Simulation summary

According to PBE0-D3(BJ)/SMD//B3LYP-D4, the HF-assisted Si(NHSiH3)2F-NHSiH3 + H2O reaction (aqueous Si–N cleavage, silicon nitride cluster model) (3 additional explicit waters, etchant concentration 1 mol/L, associative mechanism, alternative to the lowest-energy path located) (remark: this method missed its lab check; ωB97M-V's Si-N barriers are far below those from measured etch rates) has an activation free energy at 25 °C (largest rise from the reactants or any earlier minimum) of 60.8 kJ mol⁻¹.
According to CCSD(T)//ωB97X-D3(BJ), the reaction In(OH)2(g) → In(OH)(g) + OH(g) (remark: not checked against measurements) has a bond dissociation energy at 0 K of 1.70 eV.